Simulation summary

Q: What does r2SCAN meta-GGA give for thortveitite-type Sc2Ge2O7 [C2/m]?
A: The mean Ge-site bond distance (CN = 4) is 1.747 Å.

Task: estimate the DFT (PBEsol) result for Ge2SSeTe2 [C2].
Answer: mean Ge-site bond distance (CN = 4) 2.470 Å

Q: What does DFT (PBEsol) give for Ge3P2As [C2/m]?
A: The mean Ge-site bond distance (CN = 4) is 2.420 Å.

Task: estimate the r2SCAN meta-GGA result for monoclinic CdGeAsSb [#9].
Answer: mean Ge-site bond distance (CN = 4) 2.557 Å

Task: estimate the r2SCAN+D3(BJ) result for monoclinic GeS2 [#14].
Answer: mean Ge-site bond distance (CN = 4) 2.226 Å